Calculated properties

SiH2SiH2(ads) → 2 SiH2(ads) on NbSi2(10-12) with Si termination by harmonic transition-state theory on optB88-vdW//rev-vdW-DF2 (remark: the same calculation in rev-vdW-DF2 missed its lab check on barriers) → base-10 logarithm of the per-site reverse rate constant in s⁻¹ at 300 °C and unit coverages 9.7
Sc2BC2 in I4/mmm, tetragonal, relaxed using the r2SCAN functional by LAK → mean Fermi velocity vF 4.79 ×10⁵ m/s
single gas-phase pair of neutral Y and Lu atoms, CM-frame energies, classical scattering off the repulsive wall of the lowest electronic state found by scalar-relativistic r2SCAN (remark: not checked against measurements) → diffusion cross-section Q⁽¹⁾ at E = 100 eV 4.96 Å², diffusion cross-section Q⁽¹⁾ at E = 300 eV 3.19 Å², diffusion cross-section Q⁽¹⁾ at E = 1000 eV 1.81 Å², diffusion cross-section Q⁽¹⁾ at E = 3000 eV 1.01 Å²
Mg in place of one Co atom 0.9 Å below the Co/Si-terminated CoSi(100) surface, Mg relaxes off the site by rev-vdW-DF2 (remark: this method missed its lab check on pure metals; the clean slab may be magnetic) → reaction energy for substituting Mg for Co, consuming solid Mg and forming ferromagnetic solid Co 0.54 eV
interstitial Ge in amorphous Al2O3, charge state q = +3, electron chemical potential at midgap, average over the cells' most stable sites by PBEsol on r2SCAN geometries (remark: not checked against measurements; a learned potential made the glass) → solution energy referenced to bulk Ge 2.84 eV, solution energy referenced to the isolated Ge atom -1.31 eV
CuS2 (copper sulfide) in Pnnm, orthorhombic, no grain boundaries, completely diffuse surface scattering, orientation average by RPBE + a Boltzmann size-effect model (remark: not checked against measurements; its bulk resistivity comes from a calculation that missed its lab check) → electrical resistivity at T = 295 K for a square cross-section interconnect line with 5 nm width 56.4 μΩ cm, electrical resistivity at T = 295 K for a square cross-section interconnect line with 10 nm width 42.6 μΩ cm, electrical resistivity at T = 295 K for a square cross-section interconnect line with 20 nm width 36.0 μΩ cm, electrical resistivity at T = 295 K for a square cross-section interconnect line with 50 nm width 32.4 μΩ cm
amorphous indium zinc oxide with In:Zn = 1:1 by r²SCAN (remark: a learned potential made the glass) → average In-O bond length 2.184 Å, average Zn-O bond length 2.002 Å, mean CN(In) 5.49, mean CN(Zn) 4.14, mean CN(O) 3.85
solid C2H4Cl6Ge2 (SMILES [Cl][Ge]([Cl])([Cl])[CH2][CH2][Ge]([Cl])([Cl])[Cl]), molecular crystal, space group P21/c, 2 formula units per primitive cell, hypothetical packing copied from the Si analogue by rev-vdW-DF2 → average Ge–Cl bond length 2.154 Å, average Ge–C bond length 1.965 Å, nearest Cl–Cl distance between neighbouring molecules 3.33 Å, smallest intermolecular Ge–Cl separation 4.17 Å, smallest intermolecular Cl–C separation 3.81 Å
coherent epitaxial Os film on Zr(0001) by r2SCAN+rVV10 (remark: this method missed its lab check on wetting; the slab's magnetism may be an artefact) → formation energy per atom of monolayer 1 relative to the unstrained bulk metal (negative = wetting) 0.95 eV, energy cost per atom of growing monolayer 2 from strain-free bulk metal 1.99 eV, energy cost per atom of growing monolayer 3 from strain-free bulk metal 1.29 eV, change in surface energy on adding the first monolayer, relative to the bulk metal 1.68 J/m2, Eb per atom at 1 ML vs. free atoms (positive = bound) 7.61 eV, energy per film atom to move the first monolayer from on top of the substrate to just below its top layer -0.79 eV
gaseous BMe(OSiH3), name: methyl(siloxo)boron by ωB97M-V//ωB97X-D3(BJ) (remark: not checked against measurements) → AEA (anion rearranges) 1.84 eV
Cu at an Ta site in a-Ta50N32O18, averaged over sites by r²SCAN (remark: not checked against measurements; a learned potential made the glass) → substitutional energy with respect to bulk copper and bulk tantalum 0.99 eV
vacancy-compensated Sc-doped Pca2₁ ZrO2, Sc on 6.25% of cation sites and vacancies on 1.56% of O sites, (001) film under -1% biaxial strain, one quasirandom Zr30Sc2O63 supercell, lowest of the unconstrained polarization-reversal paths found, 32 f.u. reversed by r2SCAN+rVV10 (remark: not checked against measurements; the path passes a structure below both polar states) → activation barrier for ferroelectric switching 28.5 meV per formula unit
gas-phase ion-pair dissociation e⁻ + (CF3)2CO → CF3C(O)CF2⁺ + F⁻ + e⁻, parent molecule: hexafluoroacetone by B2GP-PLYP-D3(BJ)//ωB97X-D3(BJ) (remark: not checked against measurements) → Eth (thermochemical, 0 K) 10.84 eV
InGaZnO4 (amorphous, low density, 4.75 g/cm³), O atom (bonded to 4 In at 2.06 to 2.57 Å), non-defective cell, melt-quench realization 3 by HSE06 on r2SCAN geometries (remark: such values missed their lab check; a learned potential made the glass) → ¹⁷O quadrupole coupling constant (C_Q) 4.78 MHz
yttrium-doped tetragonal ZrO2 (space group P42/nmc) with Y on 6.25% of its cation sites and compensating vacancies on 1.56% of its O sites, film constrained in plane to the (001) net of the polar phase, biaxially strained by +1%, own lowest-energy orientation, alloy modeled by one Zr30Y2O63 SQS by r2SCAN+rVV10 → mean BEC of Y 3.99 e, mean BEC of Zr 5.37 e, mean BEC of O -2.68 e
amorphous In-Ga-Zn-O (In:Ga:Zn = 3:1:2), O atom (bonded to 2 In and 1 Ga at 1.90 to 2.20 Å), non-defective cell, melt-quench realization 6 by LAK on r2SCAN geometries (remark: such values missed their lab check; a learned potential made the glass) → ¹⁷O quadrupole coupling constant (C_Q) -4.10 MHz
(-111)-oriented monoclinic HfO2 after surface hydroxylation (2.3 × 10¹⁴ terminal and 2.3 × 10¹⁴ bridging OH groups/cm²), O atom (bonded to C and Al, and to Hf of the surface) of intact adsorbed AlMe2(OiPr), at a coverage of 0.76/nm² by r2SCAN+rVV10 → bonded O–C distance 1.46 Å, bonded O–Al distance 1.88 Å, interatomic distance of the O-Hf bond (adsorbate to substrate) 2.15 Å, height above the topmost non-hydrogen atom of the adsorbate-free surface 0.5 Å
the reaction acac* + H2O2* → Hacac* + OOH* on Ir(111), Hacac: acetylacetone (enol), acac: acetylacetonate by r2SCAN+rVV10//rev-vdW-DF2 (remark: the same calculation in rev-vdW-DF2 missed its lab check; a lower minimum lies just before the saddle; the top lies below the separated reactants or products) → energy barrier measured from the isolated adsorbed reactants -0.11 eV
a-Al2O3 with a surface OH coverage of 7.2 per nm², reaction MoCl5 → MoCl4* + Cl* at a full inhibitor layer of hexafluoroacetylacetone (enol) (bound by Hhfac + OH* → C5HO2F6* + H2O; 2.7 per nm²), 1.11 nm² surface unit cell by optB88-vdW//r2SCAN+rVV10 (remark: not checked against measurements; an unconfirmed saddle; one patch of a glass that a learned potential made; the slab has a lower form) → apparent activation energy relative to the separated reactants 1.38 eV, transition-state energy relative to the adsorbed state 2.03 eV, ΔETS, inhibited minus uninhibited surface, each at its best site 2.96 eV
zinc-blende SiGe in F-43m, interstitial Co, an ordered alloy, in the lowest form on its migration path by HSE06 (remark: a rival form or path lies close; not checked against measurements) → one third of the trace of the isotropic elastic dipole tensor, Tr(P)/3, in the +1 charge state with the Fermi energy at the valence-band edge (positive if the defect expands the lattice) 3.1 eV
amorphous In-Ga-Zn-O (In:Ga:Zn = 3:1:1), O atom (of a hydroxyl; neighbours Zn at 2.12 Å (which has 4 O), In at 2.22 Å (6 O), In at 2.23 Å (5 O); H at 0.975 Å; 0.97 Å from the defect) at interstitial H (charge +1; as a hydroxyl; nearest metals In at 2.5 Å, Zn at 2.6 Å, In at 2.8 Å, In at 2.8 Å and Zn at 2.8 Å) by LAK on r2SCAN geometries (remark: such values missed their lab check; a learned potential made the glass; includes a lasting rearrangement of the glass) → ¹⁷O quadrupole coupling constant (C_Q) -6.34 MHz, asymmetry parameter of the nuclear quadrupole interaction 0.20
an N vacancy near the interface of Si3N4 on the polar faces of GaN, 3.3 Å into the GaN from interface 2, the N face, (000-1), of GaN against Si3N4, total charge +2, reaction: H in the N vacancy → the vacancy + H on a nearby anion by HISS + transition-state theory with a kT/h prefactor (remark: one path at one site in one model; a higher saddle may be missing; not checked against measurements) → base-10 logarithm of the zero-point-corrected forward rate in s⁻¹ at 125 °C -11.7, base-10 logarithm of the zero-point-corrected forward rate in s⁻¹ at 400 °C -1.4, log10 of the ZPE-corrected reverse rate constant in s⁻¹ at 125 °C -15.9, log10 of the ZPE-corrected reverse rate constant in s⁻¹ at 400 °C -3.9
the gas-phase reaction Pt(MeCp)Me3 + NH3 → PtMe3(NH2) + MeCpH by ωB97M-V//PBE0-D3(BJ) (remark: not checked against measurements; the saddle lies below the separated products; the barrier from the reactants' complex may be much higher) → one-step activation enthalpy at 298 K relative to the separated reactants 121.7 kJ/mol, Gibbs free energy of activation at 298 K and 1 bar (one step, relative to separated reactants) 171 kJ/mol, Gibbs free energy of activation at 500 K and 1 bar (one step, relative to separated reactants) 204 kJ/mol, Gibbs free energy of activation at 700 K and 1 bar (one step, relative to separated reactants) 237 kJ/mol
the gas-phase ion-pair formation e⁻ + WCl5(PMe3) → WCl5⁻ + PMe3⁺ + e⁻ by r2SCAN-D4//ωB97X-D3(BJ) (remark: not checked against measurements) → Eth (thermochemical, 0 K) 5.91 eV
calcium- and vanadium-codoped wurtzite AlN, with 16.7% and 8.33% of cation sites occupied, respectively, zero pressure, one Al36Ca8V4N48 SQS by r2SCAN+rVV10 → ε11^S (static, ⊥ c) 10.27, static dielectric constant parallel to c at constant strain, ε∥^S 11.76
amorphous In-Ga-Zn-O (In:Ga:Zn = 1:1:2), Zn atom (bonded to 4 O; to 5 O without the defect; 2.33 Å from the defect) at an O vacancy holding one H (charge -1; as H on metal; the missing O was bonded to 1 In, 1 Ga and 2 Zn; nearest metals Zn at 2.0 Å, Ga at 2.0 Å, In at 2.1 Å, Zn at 2.3 Å and Zn at 3.4 Å) by HSE06 on r2SCAN geometries (remark: such values missed their lab check; a learned potential made the glass; it may ionize in a larger cell; metals trap two of the electrons, and in HSE06 such forms are almost never as stable as charge +1) → electric quadrupole interaction constant C_Q(⁶⁷Zn) 23.7 MHz
product complex of the gas-phase reaction Al(CH3CH(CH3)O)(CH3)2 + Si(OCH3)(OSiH3)3 → Al(OSi(OSiH3)3)(CH3)2 + CH3CH(CH3)OCH3, singlet; second reactant: a molecular model of a methoxy group; surface modeled: silica by ωB97X-D3(BJ) → relative entropy at 298 K and 1 bar (vs. separated reactants) -241.8 J/(mol K), sum of Hirshfeld charges on the atoms of the first reactant 0.18 e
CHCHO* → HCO* + CH* on Ni(111) by RPBE//rev-vdW-DF2 → barrier height from the adsorbed reactant to the transition state 0.85 eV
Ta(HN(CH3)2)(N(CH3)2)4(NH2) adsorbed on N-terminated ε-TaN(10-11) by RPBE//rev-vdW-DF2 (remark: the same calculation in rev-vdW-DF2 missed its lab check) → ΔE_form (ref. Ta(s), CH4(g), NH3(g), H2(g)) 10.63 eV
LiF(100), reaction Li* + F* + Al(CH3)3(g) → Li vacancy + Li(CH3)(g) + AlF(CH3)2(g) at a top Li atom (originally bonded to 5 F), 1.18 nm² cell by rev-vdW-DF2//r2SCAN+rVV10 (remark: r2SCAN+rVV10 missed its lab check on which materials etch) → ΔE_rxn per atom removed (overall reaction) 4.31 eV
the reaction Al(CH3CH(CH2)CH3)3Cl* → Al(CH3CH(CH2)CH3)2Cl* + CH3CH(CH2)CH3* on Al-terminated θ-CuAl2(001) by rev-vdW-DF2 (remark: this method puts whole depositions too far uphill) → reaction energy for separately adsorbed reactants and products -0.43 eV
H-transfer step from adsorbed CH3C(CH2)OH to the Rh(111) surface, CH3C(CH2)OH* → CH3C(CH)OH* + H* by optB88-vdW//rev-vdW-DF2 (remark: the same calculation in rev-vdW-DF2 missed its lab check) → barrier height from the adsorbed reactant to the transition state 0.50 eV, transition-state energy relative to the gas-phase reactant -0.84 eV